Simulation summary

Task: estimate the HISS+SOC result for a (100)-oriented Cu2InSn surface in Pmmn (8.2-Å-thick slab).
Answer: work function φ 4.5 eV

Q: What does HISS+SOC give for a (010)-oriented ScBi3Se6 surface in P2_1/m (8.0-Å-thick slab)?
A: The electron affinity is 4.6 eV.

Q: What does r2SCAN give for the (110) surface of MoPt2Si2Ge in Pmc21 (9.8 Å film)?
A: The work function φ is 4.8 eV.

Q: What does HISS give for iridium replacing niobium (Ir_Nb) in Nb3S4 in P6_3/m (substituted fraction x = 1/12)?
A: The D(E) averaged from about 0.4 eV below to about 0.4 eV above EF is 0.220 states/eV per atom.

Q: What does r2SCAN+rVV10+SOC give for a (010)-oriented Y2Cu2O5 surface in C2/m (7.8-Å-thick slab)?
A: The ionization energy is 4.4 eV.

Q: What does PBEsol give for La2Te3MoO12 in Pnma?
A: The calculated widest gap in the density of states around EF is 3.551 eV and the calculated energy gap between occupied and unoccupied states is 3.551 eV.

Q: What does r2SCAN give for aluminum replacing tin (Al_Sn) (site 1 of 3) in ordered Sn0.3Ge0.6Si0.1 in Cm (substituted fraction x = 1/9)?
A: The D(E) averaged from about 0.4 eV below to about 0.4 eV above EF is 0.146 states/eV per atom.

Q: What does HSE06 give for a neutral missing aluminum atom (v_Al) (next to 7 Mo and 5 Nb) in Nb5Mo7Pt2Al2 in Pm (supercell size: 32 atoms)?
A: The D(E) averaged from about 0.4 eV below to about 0.4 eV above EF is 0.760 states/eV per atom.

Task: estimate the HSE06 result for a neutral missing sulfur atom (v_S) (site 9 of 9) in ordered Sn0.8Ge0.2S0.9Se0.1 in P1 (40-atom simulation cell, with respect to the elemental phases) (remark: doubtful: it includes the strain energy of another functional's geometry).
Answer: defect formation enthalpy ΔHf 1.9 eV

Task: estimate the r2SCAN result for boron replacing carbon (B_C) in CdFeC2O6 in R-3 (substituted fraction x = 1/8).
Answer: lattice constant a 4.823 angstrom, lattice constant c 15.60 angstrom, average bond length at the dopant site (3 nearest neighbors) 1.379 angstrom and ΔV_atom/V_atom -0.676 %

Q: What does r2SCAN give for a neutral missing indium atom (v_In) in SrInBi2 in P4/mmm (supercell size: 32 atoms)?
A: The mean radial displacement of the defect's first coordination shell (positive outward) is -0.056 angstrom and the largest host-atom relaxation distance is 0.157 angstrom.

Task: estimate the MS2 result for a (100)-oriented Hf2N2Se surface in Immm (7.1-Å-thick slab).
Answer: ionization energy 4.2 eV

Q: What does LDA give for bromine replacing sulfur (Br_S) (site 1 of 5) in Sn3Pt2S10 in C2/m (substituted fraction x = 1/30) (remark: doubtful: it includes the strain energy of another functional's geometry)?
A: The substitution energy E_sub is 0.1 eV.

Task: estimate the LDA (VWN) result for the (110) surface of Sc3Se in I-4 (7.8 Å film).
Answer: D(E) averaged from about 0.2 eV below to about 0.2 eV above EF 1.393 states/eV per atom

Task: estimate the WC result for Mg6Y2Zr in P6/mmm.
Answer: single-crystal elastic constant C33 78.38 GPa, single-crystal elastic constant C44 19.56 GPa, Poisson's ratio (Hill) 0.246, longitudinal sound speed in the polycrystalline material 5.201 km s⁻¹, transverse wave speed cT in a polycrystalline solid 3.017 km s⁻¹ and Debye characteristic temperature from elastic data 344.6 K

Q: What does HSE06 give for Sc4Ir2Si in R-3m?
A: The calculated energy gap is 0.0 eV.

Q: What does HSE06 give for tantalum replacing vanadium (Ta_V) in WV2O6 in P4_2/mnm (substituted fraction x = 1/8) (remark: doubtful: the cell isn't fully relaxed)?
A: The D(E) averaged from about 0.4 eV below to about 0.4 eV above EF is 0.021 states/eV per atom, the electron spin polarization in an energy window around EF is 97.26 %, the total spin magnetic moment of the cell is 16 μ_B and the maximum site-projected spin moment is 2.108 μ_B.

Q: What does TM give for boron replacing nitrogen (B_N) (next to 3 Mo and 3 Zr) in ZrMoN2 in Pnma (substituted fraction x = 1/16) (remark: doubtful: it includes the strain energy of another functional's geometry)?
A: The substitution energy E_sub is 1.4 eV.

Q: What does PBEsol give for a (101)-oriented CeOBiS2 surface in P4/nmm (7.8-Å-thick slab)?
A: The D(E) averaged from about 0.2 eV below to about 0.2 eV above EF is 1.607 states/eV per atom, the electron spin polarization in an energy window around EF is 83.49 % and the maximum site-projected spin moment is 0.584 μ_B.

Q: What does HSE06 give for a (010)-oriented GaBiO4 surface in Cmmm (10.1-Å-thick slab)?
A: The calculated energy gap is 1.4 eV.

Q: What does SG4 give for the (010) surface of TiAl2 in Pmmn (5.6 Å film)?
A: The calculated energy gap is 0.0 eV.

Task: estimate the HSE06 result for a (110)-oriented K2NaRhF6 surface in Fm-3m (8.9-Å-thick slab).
Answer: ionization energy 6.7 eV

Task: estimate the PBEsol result for a (100)-oriented BeZnS2 surface in Pmn2_1 (10.8-Å-thick slab).
Answer: surface energy 0.6 J m⁻²

Task: estimate the PBEsol result for a (110)-oriented ZrRhZnIn surface in F-43m (6.9-Å-thick slab).
Answer: work function φ 4.2 eV

Task: estimate the PBEsol result for a neutral In vacancy in InAl2NP2 in Imm2 (30-atom cell) (remark: doubtful).
Answer: total spin magnetic moment of the cell 0.144 μ_B and maximum site-projected spin moment 0.033 μ_B

Q: What does M08-SO give for BaSc2ZrO6 in Pmn21?
A: The calculated widest gap in the density of states around EF is 8.555 eV and the calculated energy gap between occupied and unoccupied states is 8.555 eV.

Q: What does PBEsol give for silver replacing gold (Ag_Au) in AuCu2 in I4/mmm (11.1% Ag doping) (remark: doubtful)?
A: The D(E) averaged from about 0.4 eV below to about 0.4 eV above EF is 0.278 states/eV per atom.

Task: estimate the r2SCAN+D3(BJ) result for a (010)-oriented ordered In0.6Al0.4As0.8Sb0.2 surface in Imm2 (4.3-Å-thick slab).
Answer: surface energy 0.6 J m⁻²

Q: What does PBEsol give for mercury replacing indium (Hg_In) in La2InGe2 in P4/mbm (substituted fraction x = 1/6)?
A: The D(E) averaged from about 0.4 eV below to about 0.4 eV above EF is 0.473 states/eV per atom.

Task: estimate the HSE06 result for a neutral Ag vacancy in CaAu10Ag2 in P-1 (26-atom cell, from the pure elements) (remark: doubtful: it includes the strain energy of another functional's geometry).
Answer: defect formation enthalpy ΔHf 0.8 eV

Q: What does r2SCAN+rVV10 give for Cd substituting for In in La3InO6 in Cmc21 (1 in 4)?
A: The total spin magnetic moment of the cell is 1 μ_B and the maximum site-projected spin moment is 0.500 μ_B.

Q: What does PBE0 give for selenium replacing nitrogen (Se_N) (site 2 of 3) in α-triphosphorus pentanitride in C2/c (substituted fraction x = 1/20)?
A: The calculated widest gap in the density of states around EF is 1.928 eV, the calculated energy gap between occupied and unoccupied states is 1.733 eV, the total spin magnetic moment of the cell is 1 μ_B and the maximum site-projected spin moment is 0.105 μ_B.
As measured, P3N5 (amorphous) has an optical gap of 5.1 eV (film, approximate value).